Computed values

According to LDA, F (R-3m) has a softest optical mode frequency at q = 0 (negative if unstable) of 38.32 cm^-1.
According to HSE06+D3(BJ), B2S2O9 (C2) has a softest optical mode frequency at q = 0 (negative if unstable) of 97.32 cm^-1.
According to PBEsol, LiKHgTe (F-43m) has a softest optical mode frequency at q = 0 (negative if unstable) of 49.54 cm^-1 and an optical birefringence (extraordinary minus ordinary) of 0.000.
At the HSE06 level, B35 FeGe shows a softest optical mode frequency at q = 0 (negative if unstable) of 94.36 cm^-1.
At the MACE-MPA-0 (machine-learned potential) level, Co2Pt2CuAl (P4mm) shows a softest optical mode frequency at q = 0 (negative if unstable) of 69.11 cm^-1.
At the r2SCAN level, ordered Mn2Ga0.5Al0.5 (Cmmm) (under biaxial strain of -1.2% in the (001) plane) shows a softest optical mode frequency at q = 0 (negative if unstable) of 205.4 cm^-1.
At the SevenNet-l3i5 (machine-learned potential) level, Cd4Zn3S6Se (R3m) (under biaxial strain of -1% in the (0001) plane) shows a softest optical mode frequency at q = 0 (negative if unstable) of 22.25 cm^-1.
According to HSE06, SrYScTe4 (P2/m) (under biaxial strain of +2.4% in the (001) plane) has a softest optical mode frequency at q = 0 (negative if unstable) of 47.39 cm^-1.